Simulation summary

When the N_O defect in a-In-Ga-Zn-O with a cation ratio of In:Ga:Zn = 1:4:1 (at an O site originally bonded to Ga at 1.82 Å, Ga at 1.83 Å, Zn at 2.02 Å) is calculated with DFT-r2SCAN (remark: a learned potential made the glass; not checked against measurements, and a related check on crystals missed; one site in one model; includes a lasting rearrangement of the glass; in a larger cell the conduction band may take its electrons), the transition level (+/-) above Ev is 1.06 eV. When C on P's site in In4AsP3 (P-43m) (an ordered alloy) is calculated with HSE06 + a hydrogenic model with r²SCAN's band mass (remark: not checked against measurements), the acceptor level (0/-) above Ev is 0.04 eV and the acceptor level (0/-) below Ec is 1.11 eV.